Formula	Symmetry	measured	Theory	Result
Na2ZnGeSe4	Pc	-	r2SCAN+rVV10	crystal density 4.17 g cm⁻³; formation energy ΔE_cp relative to the most competing phases 27 meV/atom; atomization energy per atom 3.20 eV/atom
Pd3V2S8	#55	-	r²SCAN	crystal density 4.48 g cm⁻³; formation energy ΔE_cp relative to the most competing phases 39 meV/atom; atomization energy per atom 4.15 eV/atom
AuAlS2	#166	-	r2SCAN+rVV10	crystal density 6.25 g cm⁻³; formation energy ΔE_cp relative to the most competing phases -40 meV/atom; atomization energy per atom 4.28 eV/atom
TlCuMnS2	#119	-	r²SCAN	crystal density 6.24 g cm⁻³; formation energy ΔE_cp relative to the most competing phases -13 meV/atom; atomization energy per atom 3.70 eV/atom
InSn2Br5	I4/mcm	-	r2SCAN+rVV10	crystal density 5.12 g cm⁻³; formation energy ΔE_cp relative to the most competing phases 0 meV/atom; atomization energy per atom 2.94 eV/atom
LiMgF3	#62	-	r²SCAN	crystal density 2.99 g cm⁻³; formation energy ΔE_cp relative to the most competing phases 36 meV/atom; atomization energy per atom 4.72 eV/atom
cuprous azide	#141	CuN3 (tetragonal, I41/a): density = 3.26 g/cm³ (298 K)	r²SCAN	crystal density 3.48 g cm⁻³; formation energy ΔE_cp relative to the most competing phases 615 meV/atom; atomization energy per atom 3.96 eV/atom
ErSc3O6	#73	-	r²SCAN	crystal density 5.30 g cm⁻³; formation energy ΔE_cp relative to the most competing phases 20 meV/atom
HoB2C2	#127	-	r²SCAN	crystal density 6.98 g cm⁻³; formation energy ΔE_cp relative to the most competing phases -29 meV/atom; electronic density of states at the Fermi level N(E_F) 0.17 per eV per atom
Li2HgAl	P4/mmm	-	r²SCAN	crystal density 6.15 g cm⁻³; formation energy ΔE_cp relative to the most competing phases 107 meV/atom; atomization energy per atom 2.01 eV/atom; electronic density of states at the Fermi level N(E_F) 0.28 per eV per atom
YThZr	#107	-	r²SCAN	crystal density 7.84 g cm⁻³; atomization energy per atom 5.13 eV/atom; electronic density of states at the Fermi level N(E_F) 0.995 per eV per atom
HoZnSbO	P4/nmm	-	r²SCAN	crystal density 7.94 g cm⁻³
CaRuGe	P4/nmm	-	GGA-PBEsol	crystal density 5.86 g cm⁻³; electronic density of states at the Fermi level N(E_F) 0.39 per eV per atom
Ag2PdCl6	#148	-	DFT-LDA	crystal density 4.83 g cm⁻³
CsCuC4O4	#8	-	r²SCAN	crystal density 2.93 g cm⁻³; atomization energy per atom 5.40 eV/atom
rubidium triborate	#5	-	r²SCAN	crystal density 3.09 g cm⁻³; atomization energy per atom 6.27 eV/atom
LaLuBiO2	#123	-	r2SCAN+rVV10	crystal density 8.81 g cm⁻³; formation energy ΔE_cp relative to the most competing phases 60 meV/atom; atomization energy per atom 6.31 eV/atom; electronic density of states at the Fermi level N(E_F) 0.13 per eV per atom
CaCd2	Fd-3m	-	r²SCAN	crystal density 5.85 g cm⁻³; formation energy ΔE_cp relative to the most competing phases 21 meV/atom; atomization energy per atom 1.76 eV/atom; electronic density of states at the Fermi level N(E_F) 0.48 per eV per atom
WO2Cl2	Cc	WO2Cl2 (orthorhombic): density = 4.67 g/cm³ (298 K)	r2SCAN+D4	crystal density 4.56 g cm⁻³; formation energy ΔE_cp relative to the most competing phases -22 meV/atom
CsCd4SnSb2	#123	-	GGA-PBEsol	crystal density 6.50 g cm⁻³; electronic density of states at the Fermi level N(E_F) 0.20 per eV per atom
MgSc2Te4	#227	-	r2SCAN+rVV10	crystal density 4.74 g cm⁻³; formation energy ΔE_cp relative to the most competing phases 8 meV/atom; atomization energy per atom 4.21 eV/atom
zirconium nitride fluoride	#166	-	r2SCAN+D4	crystal density 5.87 g cm⁻³; formation energy ΔE_cp relative to the most competing phases 36 meV/atom
Ra3PbO	Pm-3m	-	r2SCAN+rVV10	crystal density 8.37 g cm⁻³; formation energy ΔE_cp relative to the most competing phases -44 meV/atom; atomization energy per atom 3.65 eV/atom; electronic density of states at the Fermi level N(E_F) 0.02 per eV per atom
Pd3Se	#121	-	r2SCAN+rVV10	crystal density 10.50 g cm⁻³; formation energy ΔE_cp relative to the most competing phases 45 meV/atom; atomization energy per atom 4.18 eV/atom; electronic density of states at the Fermi level N(E_F) 0.33 per eV per atom
Sc3CS2	#164	-	r²SCAN	crystal density 3.63 g cm⁻³; formation energy ΔE_cp relative to the most competing phases 38 meV/atom; electronic density of states at the Fermi level N(E_F) 0.28 per eV per atom
Bi2SnTe4	#166	density = 7.49 g/cm³ (trigonal, calculated from lattice parameters)	r2SCAN+rVV10	crystal density 7.29 g cm⁻³; formation energy ΔE_cp relative to the most competing phases 0 meV/atom; atomization energy per atom 2.93 eV/atom
Hg4BrF	#107	-	r2SCAN+rVV10	crystal density 7.78 g cm⁻³; formation energy ΔE_cp relative to the most competing phases 246 meV/atom; atomization energy per atom 1.27 eV/atom
PtTa2Se6	#12	-	r2SCAN+D4	crystal density 8.41 g cm⁻³; formation energy ΔE_cp relative to the most competing phases -5 meV/atom; electronic density of states at the Fermi level N(E_F) 0.15 per eV per atom
calcium imide	#62	-	r²SCAN	crystal density 2.68 g cm⁻³; formation energy ΔE_cp relative to the most competing phases 32 meV/atom; atomization energy per atom 3.96 eV/atom
Sb4Te2Se	#166	-	r2SCAN+rVV10	crystal density 6.27 g cm⁻³; formation energy ΔE_cp relative to the most competing phases 8 meV/atom; atomization energy per atom 2.83 eV/atom; electronic density of states at the Fermi level N(E_F) 0.01 per eV per atom
CsSiPTe	#14	-	r2SCAN+rVV10	crystal density 4.33 g cm⁻³; formation energy ΔE_cp relative to the most competing phases 118 meV/atom; atomization energy per atom 3.46 eV/atom
NaSbSe2	#166	NaSbSe2 (β, NaCl type, high-temperature modification, Fm-3m): density = 4.68 g/cm³ (directly measured, not X-ray density)	r²SCAN	crystal density 4.86 g cm⁻³; formation energy ΔE_cp relative to the most competing phases 33 meV/atom; atomization energy per atom 2.89 eV/atom